Crystal & Symmetry & System & Theory & Remark & Result \\
\hline
tetragonal Ti$_5$Ru$_3$ & P4/mmm, #123 & (110) face, 10.8 Å thick & HISS & - & near-Fermi-level density of states (DOS, window half-width ≈ 0.2 eV) 0.490 states/eV per atom \\
monoclinic Nb$_2$RhS$_6$ & C2/m, #12 & isolated sheet, 1 layer thick & r2SCAN+SOC & - & near-Fermi-level density of states (DOS, window half-width ≈ 0.2 eV) 0.231 states/eV per atom \\
tetragonal MgNb$_2$Rh$_3$ & P4/mmm, #123 & (110) face, 4.1 Å thick & r2SCAN meta-GGA & doubtful & near-Fermi-level density of states (DOS, window half-width ≈ 0.2 eV) 0.779 states/eV per atom \\
SrRh$_2$Zn & - & (11-20) thin film, thickness: approx. 11 Å, indexing: ordered cell, substitution: Ru for outermost Rh & HISS & - & near-Fermi-level density of states (DOS, window half-width ≈ 0.2 eV) 0.449 states/eV per atom \\
tetragonal V$_5$MnRu$_4$ & P4/mmm, #123 & (101) face, 11.5 Å thick & r2SCAN+rVV10 & - & near-Fermi-level density of states (DOS, window half-width ≈ 0.2 eV) 0.776 states/eV per atom \\
hexagonal Ba$_2$Al & P-62m, #189 & - & HSE03 & - & near-Fermi-level density of states (DOS, window half-width ≈ 0.2 eV) 1.081 states/eV per atom \\
hexagonal Ta$_4$GaAlC$_2$ & P-6m2, #187 & (11-20) face, 7.7 Å thick & r2SCAN+D3(BJ)-ATM & - & near-Fermi-level density of states (DOS, window half-width ≈ 0.2 eV) 0.556 states/eV per atom \\
monoclinic Fe$_4$Pt$_2$Pd$_3$ & C2/m, #12 & (001) face, 15.3 Å thick & HSE06 hybrid DFT & - & near-Fermi-level density of states (DOS, window half-width ≈ 0.2 eV) 0.370 states/eV per atom; spin polarisation in the vicinity of the Fermi level -37.77 %; max. atomic spin moment m$_s$ 3.609 μ_B \\
tetragonal Au$_2$Zn$_2$In & P4/mbm, #127 & (100) face, 3.9 Å thick & DFT (PBEsol) & - & near-Fermi-level density of states (DOS, window half-width ≈ 0.2 eV) 0.356 states/eV per atom \\
tetragonal Y$_2$Sc$_2$CSb$_2$ & I4/mmm, #139 & (100) face, 8.9 Å thick & HSE06 hybrid DFT & - & near-Fermi-level density of states (DOS, window half-width ≈ 0.2 eV) 0.476 states/eV per atom \\
orthorhombic Ba$_2$IrPdIn$_4$ & Amm2, #38 & (110) face, 9.8 Å thick & r2SCAN meta-GGA & - & near-Fermi-level density of states (DOS, window half-width ≈ 0.2 eV) 0.564 states/eV per atom \\
cubic MgPtNiAl & F-43m, #216 & (110) face, 17.0 Å thick & DFT (PBEsol) & - & near-Fermi-level density of states (DOS, window half-width ≈ 0.2 eV) 0.511 states/eV per atom \\
tetragonal NbVRu$_2$ & P4/mmm, #123 & (110) face, 8.2 Å thick & HSE06 hybrid DFT & - & near-Fermi-level density of states (DOS, window half-width ≈ 0.2 eV) 0.635 states/eV per atom \\
tetragonal Y$_2$NiAl$_4$Si$_2$ & I4/mmm, #139 & (001) face, 9.5 Å thick & DFT-LDA & - & near-Fermi-level density of states (DOS, window half-width ≈ 0.2 eV) 0.692 states/eV per atom \\
tetragonal TiIr$_2$Ga & I4/mmm, #139 & - & DFT (PBEsol) & - & near-Fermi-level density of states (DOS, window half-width ≈ 0.2 eV) 0.254 states/eV per atom; avg. Fermi velocity v$_F$ 7.353 10⁵ m/s; G$_{VRH}$ 113.2 GPa; Young's modulus E in the Hill approximation 295.8 GPa; elastic stiffness coefficient c$_{11}$ 366.0 GPa; elastic stiffness coefficient c$_{12}$ 205.6 GPa \\
trigonal Ru$_2$IrO$_6$ & P-3m1, #164 & (0001) face, 8.2 Å thick & HSE06 hybrid DFT & - & near-Fermi-level density of states (DOS, window half-width ≈ 0.2 eV) 0.128 states/eV per atom \\